{"compound": "a shorted capacitor of polar (Pca21) Hf0.5Zr0.5O2 (001) between RuAl(110) electrodes", "system": "8 cation planes thick, ordered alloy, CsCl-type RuAl strained to fit the film, abrupt single-domain model, polarization counted from cubic fluorite, with 1/2 O added and 1/2 H added for each outermost cation at its top interface, polarized toward the top interface, at the interface that the polarization points away from", "method": "r²SCAN+rVV10", "remark": "not checked against measurements", "areal number density of film O to electrode Al contacts [per nm²]": 7.6, "minimum O(film)–Al(electrode) interatomic distance d_min [Å]": 1.83, "average length of interfacial contacts between O atoms of the film and Al atoms of the electrode [Å]": 1.86, "areal number density of film O to electrode Ru contacts [per nm²]": 11.4, "minimum O(film)–Ru(electrode) interatomic distance d_min [Å]": 2.14, "average length of interfacial contacts between O atoms of the film and Ru atoms of the electrode [Å]": 2.22}